DFT results

At the HSE06 hybrid DFT level, Ga_As near the Al₂O₃/In₀.₅Ga₀.₅As(110) interface (d = 3.1 Å from interface 1 on the In₀.₅Ga₀.₅As side, upper In₀.₅Ga₀.₅As (110) face contacting Al₂O₃, 2×Ga + 2×In coordination) (remark: one site in one model; this method missed its lab check) shows an isotropic part of the 69Ga hyperfine tensor at the atom with the largest spin, charge state +1 of 96.4 MHz.
At the HSE06 hybrid DFT level, nitrogen vacancy near the Al₂SiO₅/GaN(0001) interface (0.8-Å depth in GaN relative to interface 2, (0001̄) (N-polar) GaN face adjoining Al₂SiO₅, bonded to 3 Ga plus 1 Si atoms) (remark: one site in one model; this method missed its lab check) shows an isotropic part of the 69Ga hyperfine tensor at the atom with the largest spin, charge state -2 of 1567.0 MHz.
At the HSE06 hybrid DFT level, a single arsenic vacancy near the interface of fully strained In₀.₅Ga₀.₅As on (001)-oriented InP (6.6 Å into In₀.₅Ga₀.₅As from interface no. 1, site having 2 Ga and 2 In atoms as bonding partners) (remark: one site in one model; this method missed its lab check) shows an isotropic part of the 69Ga hyperfine tensor at the atom with the largest spin, charge state 0 of 1967.0 MHz.
According to HSE06 hybrid DFT, an As vacancy near the HfO₂/Ga-terminated GaAs(001) interface (1.8 Å into the GaAs from interface 1, the upper cation-terminated (001) face of GaAs against HfO₂, site bonded to 4 Ga) (remark: one site in one model; the defect moves or rebonds away from this site; this method missed its lab check) has an isotropic part of the 69Ga hyperfine tensor at the atom with the largest spin, charge state -4 of 1064.4 MHz.
According to HSE06 hybrid DFT, an H interstitial defect near the HfO₂–GaN(0001) interface (1.2 Å into the GaN from interface 1, the Ga face, (0001), of GaN against HfO2, bonded to 1 N at charge +1, bonded to 1 Ga + 1 Hf at charge -1) (remark: one site in one model; the H stays a proton, with its electrons on the stack's own atoms; this method missed its lab check) has an isotropic part of the 69Ga hyperfine tensor at the atom with the largest spin, charge state 0 of 2847.4 MHz.
At the HSE06 hybrid DFT level, O on N's site with added H near the interface of Si3N4 on the polar faces of GaN (1.4 Å into the GaN from interface 1, the Ga face, (0001), of GaN against Si3N4) (remark: one site in one model; this method missed its lab check) shows an isotropic part of the 69Ga hyperfine tensor at the atom with the largest spin, charge state +1 of 1606.4 MHz.
According to HSE06 hybrid DFT, a V_N+H defect near the interface of a pseudomorphic Al₀.₂₅Ga₀.₇₅N film on GaN(0001) (1.0 Å into the Al0.25Ga0.75N from interface 1, the Ga face, (0001), of GaN against Al0.25Ga0.75N) (remark: one site in one model; this method missed its lab check) has an isotropic part of the 69Ga hyperfine tensor at the atom with the largest spin, charge state +1 of 788.6 MHz.